Calculated properties

Co₄TaSc₃ (space group #123) by PBEsol → DOS spin polarization near E_F 10.68 %, maximum local spin moment 0.558 μB
Al₃NiCoRu (space group #156), lead incorporated on the aluminum sublattice (next to 6 Al, 3 Co, 2 Ni and 3 Ru), 1-in-18 replacement by PET-OMAD-S (machine-learned potential) → energy of substitution 3.5 eV
BeZn2CdSeTe3 (space group Cm) by SG4 → harmonic average of the effective mass of holes over crystal directions 0.284 m_e, energy relative to the composition-weighted average of BeZn₃SeTe₃ and BeCd₃SeTe₃ in their Cm forms 10.68 meV per atom
Hf₅C₄N (space group #71), (010) facet, film 4.6 angstroms in thickness by optB88-vdW → average DOS within approximately ±0.2 eV of the Fermi level 0.256 states/eV per atom
CoMnTe₂ (space group #115) by r²SCAN+rVV10 (remark: doubtful: it includes the strain energy of another functional's geometry) → formation energy from the elements -0.1 eV per atom
BiHfMg (space group #129), (100) facet, film 6.5 angstroms in thickness by HISS+SOC → average DOS within approximately ±0.2 eV of the Fermi level 0.404 states/eV per atom
MnZnY₂O₆ (space group #12), antimony incorporated on the manganese sublattice, 1-in-4 replacement by HSE06 → calculated widest band gap in the vicinity of the Fermi level 2.458 eV, calculated HOMO-LUMO gap 2.458 eV, net spin magnetization integrated over the cell 10 μB, maximum local spin moment 3.470 μB
Al₅Ni₄Rh (space group #123), (110) facet, film 4.1 angstroms in thickness by PBEsol → calculated VBM–CBM gap 0.0 eV